crystal, symmetry, case, method, remark, result
NbMoSe₂Te₂, Cm, "2D form, 2 monolayers", r2SCAN+D3(BJ), doubtful, vacuum work function 5.06 eV
PtAu₃ (110), P4/mmm, film 6.1 angstroms in thickness, DFT-PBEsol, -, specific surface energy 1.44 J/m²
Mg₂Cd₂HgSeTe₄, C2, -, DFT (LDA), -, reciprocal of the direction-averaged inverse hole effective mass 0.202 m_0
Ti2Ga, Cmcm, "Mo substituting for Ti (next to 4 Ga and 8 Ti), 1 in 24", DFT (r2SCAN), -, lattice constant a 3.065 Å; b-axis lattice constant 13.90 Å; lattice parameter c 4.518 Å; mean dopant–neighbour distance over the 12 closest atoms 2.824 Å; per-atom volume change ΔV/V_0 -0.330 %
Lu₂ZnO₄, C2/m, "neutral O vacancy (V_O) (site 2 of 4), 28-atom supercell, elemental reference states", WC, doubtful: it includes the strain energy of another functional's geometry, E_form 5.23 eV
Mg4Ag5Bi, P4/mmm, "(110) surface, 9.5 Å film", r2SCAN+D4+SOC, doubtful: it includes the strain energy of another functional's geometry, specific surface energy 0.80 J/m²
MgZrAuAg, F-43m, "Zr-site Hf (Hf_Zr), 1 of 8 replaced", hybrid DFT (HSE06), -, density of states N(E) averaged over approximately E_F ± 0.4 eV 0.395 states/eV per atom
anti-ThCr2Si2-type La₂BiO₂, -, "Bi-site Ta (Ta_Bi), 1 of 5 replaced", DFT-PBEsol, -, substitution energy 5.48 eV
Ni₂Cu₇ (10-10), P-31m, film 7.5 angstroms in thickness, PET-OMat-S (machine-learned potential), -, specific surface energy 1.93 J/m²
AuAgSb, F-43m, -, DFT-PBEsol, -, mean atomic volume 22.1 Å^3/atom
Ti₄AlC₃, P6₃/mmc, "C-site B (B_C) (site 1 of 2), x_B = 16.7%", hybrid DFT (HSE06), -, density of states N(E) averaged over approximately E_F ± 0.4 eV 0.290 states/eV per atom
Sc₄Ir₂Rh (10-11), R-3m, film 7.6 angstroms in thickness, hybrid DFT (HSE06), -, density of states N(E) averaged over approximately E_F ± 0.2 eV 0.522 states/eV per atom
AgInSn3, C2/m, "(001) surface, 11.6 Å film", DFT (r2SCAN), -, vacuum work function 4.10 eV
AgZnTe₂ (110), I-42d, film 8.8 angstroms in thickness, DFT (r2SCAN), -, vacuum work function 5.54 eV
Zr₃TiAs₄, P3m1, "neutral Zr vacancy (V_Zr) (site 3 of 3), 32-atom supercell, elemental reference states", DFT (r2SCAN), -, E_form 3.06 eV
K₃Rb₅Pd₄S₄Se₄, P1, -, mBEEF, doubtful: it includes the strain energy of another functional's geometry, E_form -1.04 eV per atom
Sc₂AsSb (110), P4/mmm, film 14.0 angstroms in thickness, DFT (r2SCAN), doubtful, vacuum work function 4.36 eV
ZrTi₃N₄ (100), I4/mmm, film 4.3 angstroms in thickness, DFT (r2SCAN), -, vacuum work function 2.40 eV
SrAuSi, P-6m2, "Au-site Cd (Cd_Au), 1 of 8 replaced", DFT-PBEsol, -, density of states N(E) averaged over approximately E_F ± 0.4 eV 0.527 states/eV per atom
TiTa2Nb2, C2/m, "(100) surface, 6.7 Å film", DFT (LDA), -, vacuum work function 3.66 eV
In₂PSb (110), I-42d, film 6.6 angstroms in thickness, rMS-RPBEl, -, ionization energy 4.78 eV
Br4 K1 Pd1 Rb1, Pmmm, "neutral K-on-Rb antisite, 28-atom host supercell", hybrid DFT (HSE06), -, theoretical energy of the lowest unoccupied state relative to the highest occupied state 2.637 eV
Mg₄La₂PdAu, Amm2, "Au-site Ni (Ni_Au), 1 of 4 replaced", DFT-PBEsol, -, density of states N(E) averaged over approximately E_F ± 0.4 eV 0.605 states/eV per atom
ZnIn₂Se₄, P3m1, "2D form, 1L", DFT (LDA), doubtful, vacuum work function 6.49 eV